DFT results

HSE06 ΔSCF on r2SCAN geometries run on 4H-silicon carbide, Mg-P pair (Mg_Si–P_C), 4H polytype, charge -1, on the C site with 4 Si at 1.89 Å and the Si site with 4 C at 1.88 to 1.89 Å, atom: Si with 3 C at 1.86 to 1.88 Å and 1 P at 2.12 Å, 2.1 Å from the defect (remark: such values missed their lab check; the frozen core may make Si's shifts 10 to 20% too large) finished: Si 2p BE shift referenced to the same crystallographic site in the pristine host = -0.46 eV, Si 2p BE shift referenced to the mean over Si sites in the pristine host = -0.44 eV
HSE06 ΔSCF run on SiO₂/4H-SiC(112̄0) interface, Si atom (bonded to 3 C at 1.88 Å and 1 Si at 2.15 Å; bonded to the added Si; 6.8 Å into the 4H-SiC from the interface) at Si on C's site (charge 0; 6.8 Å into the 4H-SiC from the interface) in a stack (remark: atoms' shifts narrowly missed their lab check; one small model of the interface; the frozen core made Si's shifts 12% too large in test molecules) finished: Si 2p binding energy shift with respect to the average in the interior of defect-free 4H-SiC = -0.69 eV
HSE06 ΔSCF run on SiO2 on Si(001) under 1.5% biaxial compression, Si atom (bonded to 3 Si at 2.36 to 2.38 Å; 0.0 Å from the defect's centre; 0.5 Å into the Si from the interface) at a Si dangling bond (backed by three Si) (charge -1; 0.5 Å into the Si from the interface) in a stack (remark: atoms' shifts narrowly missed their lab check; one small model of the interface; the frozen core made Si's shifts 12% too large in test molecules) finished: silicon 2p core-electron binding energy relative to its average inside the Si with the defect absent = -1.42 eV